Calculated properties

Ga3Rh2Ru (101) surface (P4/mmm), film 8.5 angstroms in thickness by rev-vdW-DF2 -> work function 4.49 eV
ErH3O3 (0001) surface (P6_3/m), film 3.5 angstroms in thickness by DFT-PBEsol (remark: not the ground state; doubtful: the run may have ended in a false, metastable or unconverged electronic or spin state) -> surface energy 0.36 J m⁻²
Ga2AlP3 (C2), (100) surface, 17.3 Å film by DFT (LDA) (remark: doubtful: it includes the strain energy of another functional's geometry) -> surface energy 1.06 J m⁻²
Ir3PtAl4 (P4/mmm), (110) surface, 4.1 Å film by DFT-HSE06 -> work function 4.94 eV
Co4NbRu (F-43m), Ta_Nb defect, 1 of 4 replaced by rVV10 (remark: doubtful: it includes the strain energy of another functional's geometry) -> energy of substitution -0.13 eV
Fe2HfO9Sr3 (P-3m1) by DFT (LDA) -> electronic density of states near the Fermi level (within about 0.4 eV) 0.282 states/eV per atom, spin polarization P close to the Fermi level -18.63 %, largest local spin magnetic moment μ_spin 2.666 μ_B
Hf4TiSSe9 (Cm), sheet, 1 layer by PET-OMAD-S+D3(BJ) (machine-learned potential) -> E_f -1.13 eV per atom
As2CaGa2 (P6_3/mmc), Bi_As defect, doped with 6.25% bismuth by DFT-r2SCAN -> lattice parameter along the a axis 4.005 Å, lattice constant c 16.77 Å, mean dopant–neighbour distance over the 3 closest atoms 2.682 Å, volume change per atom 1.759 %
PS3Zn (P-1), sheet, 2L by GLLB-SC (remark: doubtful) -> electron effective mass 0.87 m_0
Mo2GaC MAX phase (P63/mmc), Li substituting for Mo, 1 in 16 by r2SCAN+rVV10 -> electronic density of states near the Fermi level (within about 0.4 eV) 0.499 states/eV per atom
Cr6P4Ti (P-6m2), As_P defect (6-fold site), doped with 12.5% arsenic by DFT-PBEsol -> lattice parameter along the a axis 7.035 Å, lattice constant c 3.106 Å, mean dopant–neighbour distance over the 6 closest atoms 2.416 Å, volume change per atom 1.877 %
Cs2I6Th (0001) surface (P-3m1), film 6.8 angstroms in thickness by DFT-HSE06 -> E_vac − E_VBM 6.62 eV
D022 VPt3 (I4/mmm), Cd substituting for V, 1 in 8 by DFT-PBEsol -> energy of substitution 1.24 eV
AuGa2La (R-3m), In_Ga defect, 1 of 16 replaced by vdW-DF-cx (remark: doubtful: it includes the strain energy of another functional's geometry) -> energy of substitution 0.45 eV
CrFe2RuTa2 (C2/m) by SevenNet-l3i5 (machine-learned potential) (remark: doubtful: the cell and its end members may not have kept one structure) -> alloy formation enthalpy from the R-3m parent compounds Ta2CrFe3 and Ta2CrRu3 4.392 meV atom⁻¹
Fe2Co3, (0001) film, about 8 Å thick ({111} on the underlying cubic axes), with Ni for the outermost Co by DFT-r2SCAN -> net spin moment 2.08 μB/atom
diamond cubic Si (Fd-3m), Ru substituting for Si, 1 in 54 by PBEsol+SOC -> computed widest band gap in the vicinity of the Fermi level 0.311 eV, computed E_gap (HOMO-LUMO) 0.311 eV [expt.: undoped Si (Fd-3m): band gap = 1.11 eV (300 K)]
AuCuHfIn (110) surface (F-43m), film 9.2 angstroms in thickness by DFT-r2SCAN -> surface energy 1.30 J m⁻²
GaIn2N6Sc3 (Pm), Zr_Sc defect (site 3 of 3), 1 of 12 replaced by BEEF-vdW -> computed widest band gap in the vicinity of the Fermi level 1.004 eV, computed E_gap (HOMO-LUMO) 0.000 eV
AsClSe (C2/m), sheet, 3L by r2SCAN+D3(BJ) -> hole effective mass mh* harmonically averaged over directions 0.694 m_0
CdHg2S3 (Cmc21), (100) surface, 12.4 Å film by DFT-PBEsol -> E_vac − E_VBM 5.71 eV
As2Ba2Mg (Cmc2_1) by r2SCAN+SOC (remark: doubtful: it includes the strain energy of another functional's geometry) -> E_f -1.27 eV per atom
Zr2Nb3Fe (R-3m) by AM05 -> electronic density of states near the Fermi level (within about 0.4 eV) 0.957 states/eV per atom
InGa2Al5N8 (P3m1), neutral Ga-on-In antisite, 64-atom cell by DFT-HSE06 -> computed widest band gap in the vicinity of the Fermi level 3.089 eV, computed E_gap (HOMO-LUMO) 3.089 eV